DFT results

Crystal	Symmetry	System	Functional	Remark	Result
amorphous HfO2 capacitor with TaN(001) electrodes and 4.8 excess O atoms per nm²	-	N atom (bonded to 5 Ta at 2.11 to 2.33 Å; in the electrode's outer plane) in a stack	r2SCAN	one small model of the interface; the stack has a lower, rebuilt form	Bader charge of N (ground state) -1.79 e
Ru(0001)-p(2×2)-O (θ = 1/4, hcp sites)	-	N atom (in C6H18N3Sn; bonded to 2 C and Sn; N-C 1.45 Å, N-Sn 2.06 Å) of reacted Sn(NMe2)4 (split into C6H18N3Sn (on Ru) and C2H6N (on Ru)), at a coverage of 0.99/nm²	r2SCAN on r2SCAN+rVV10 geometries	other products may be lower	Bader charge of N (ground state) -1.29 e; Bader charge of N (with the core hole, counting its charge) -1.18 e; adsorbate's gain of Bader electrons with the core hole (which overstates the charge transfer) 0.77
β-N4Si3	P63/m	substitutional germanium impurity at the nitrogen site (GeN), defect charge +1, at the N position coordinated by 3 silicon atoms at 1.73 Å	r2SCAN	-	Bader charge of N (one atom 2.2 Å from the defect's centre) -2.18 e; Bader charge of Si (mean over 3 atoms 2.2 Å from the defect's centre) 2.89 e; Bader charge of N (mean over 3 atoms 2.9 Å from the defect's centre) -2.33 e; Bader charge of N (mean over 3 atoms 3.0 Å from the defect's centre) -2.34 e; Bader charge of Si (mean over 3 atoms 3.1 Å from the defect's centre) 3.09 e; Bader charge of N (one atom 3.1 Å from the defect's centre) -2.30 e
Al2O3 (amorphous, 7.2 surface OH per nm²)	-	N atom (bonded to 2 C, and to Al of the surface) of intact adsorbed pyridine, at a coverage of 0.90/nm²	r2SCAN on r2SCAN+rVV10 geometries	one small patch, and a learned potential made the glass; the surface is metastable, as it has a lower form	Bader charge of N (ground state) -1.43 e; Bader charge of N (with the core hole, counting its charge) -1.25 e; adsorbate's gain of Bader electrons with the core hole (which overstates the charge transfer) 0.10
hydroxylated monoclinic HfO2 (-111) facet with 2.3 terminal OH and 2.3 μ-OH groups per nm²	-	N atom (bonded to 2 C and Si, and to Hf of the surface) of intact adsorbed trimethyl(pyrrolidino)silane, at a coverage of 0.76/nm²	r2SCAN on r2SCAN+rVV10 geometries	-	Bader charge of N (ground state) -1.43 e; Bader charge of N (with the core hole, counting its charge) -1.28 e; adsorbate's gain of Bader electrons with the core hole (which overstates the charge transfer) 0.16
clean (100) surface of TiN	-	N atom (bonded to N and 5 Ti of the surface) of adsorbed atomic N, at a coverage of 0.86/nm²	r2SCAN on r2SCAN+rVV10 geometries	a bond of the surface opens	Bader charge of N (ground state) -1.22 e; Bader charge of N (with the core hole, counting its charge) -1.12 e; adsorbate's gain of Bader electrons with the core hole (which overstates the charge transfer) 0.91
wurtzite GaN	P63mc	Ge on Ga's site, charge +1	r2SCAN	-	Bader charge of N (mean over 4 atoms 1.9 Å from the defect's centre) -1.61 e; Bader charge of Ga (mean over 12 atoms 3.2 Å from the defect's centre) 1.62 e
α-cristobalite SiO2(101) with 4.9 Q³ silanols/nm²	-	N atom (in C10H31N5Ta; bonded to 2 C and Ta; one of 4 alike) of reacted Ta(NMe2)5 (turned into C10H31N5Ta (with H from the slab, on O)), at a coverage of 0.61/nm²	r2SCAN on r2SCAN+rVV10 geometries	other products may be lower	Bader charge of N (ground state) -1.26 e; Bader charge of N (with the core hole, counting its charge) -1.19 e; adsorbate's gain of Bader electrons with the core hole (which overstates the charge transfer) 0.13; range of the initial-state N 1s shifts over the like atoms (highest less lowest) 0.28 eV
AlN	-	substitutional cadmium impurity at the aluminum site (CdAl), charge -1, atom: N with 3 Al at 1.83 to 1.84 Å and 1 Cd at 2.17 Å, 2.2 Å from the defect	r2SCAN	-	Bader charge of N (ground state) -2.21 e; change in the Bader charge of N (from the perfect crystal) 0.19 e
BN	F-43m	vacancy of N, charge -1, atom: N with 4 B at 1.54 to 1.56 Å, 2.6 Å from the defect	r2SCAN	the vacancy's electrons may be shared out unevenly	Bader charge of N (ground state) -2.23 e; change in the Bader charge of N (from the perfect crystal) -0.04 e
additional N atom in a-Ru50Ta50	-	in one cell, at the most stable site, with nearby atoms Ta 2.09, Ta 2.12, Ta 2.13, Ta 2.15, Ru 2.16, Ru 2.40 Å away	r2SCAN	a learned potential made the glass	Bader charge of N -1.58 e; rough partial volume of N 5.1 Å³; largest displacement of a host atom (one of Ta) 0.45 Å
gaseous benzotriazole	-	N atom (bonded to N and C), isolated molecule	r2SCAN on r2SCAN+rVV10 geometries	-	Bader charge of N (ground state) -0.56 e; Bader charge of N (with the core hole, counting its charge) -0.69 e